DFT results

The Fe_Ti defect in rutile TiO2 (P42/mnm) was studied in DD-RSH-CAM (remark: this method missed its lab check on levels), where its zero phonon line (hole capture at charge -2) equals 3.44 eV, its relaxation energy (hole capture at charge -2) equals 0.96 eV, its mean phonon energy (hole capture at charge -2) equals 80 meV, its lower bound on the Huang Rhys factor (hole capture at charge -2) equals 12.0, its classical barrier to nonradiative capture (hole capture at charge -2) equals 1.62 eV and its emission peak if radiative (hole capture at charge -2) equals 2.49 eV.
Within HSE06 ΔSCF on r2SCAN+rVV10 geometries, a surface Hf atom (bonded to 5 O and N, and to As of the adsorbate; 1.3 Å below the adsorbate-free surface's top heavy atom) beside intact adsorbed AsH3 on aminated m-HfO2(001) (3.8 μ-NH2 nm⁻², 3.8 μ-OH nm⁻²) (surface concentration Γ = 0.95 nm⁻²) (remark: its lab check passed, but had no case like this; the surface is metastable, as it has a lower form; less sure for a transition metal in a compound) is found to have a core-level Hf 4f7/2 binding-energy shift (relative to the substrate's own line) of -0.23 eV.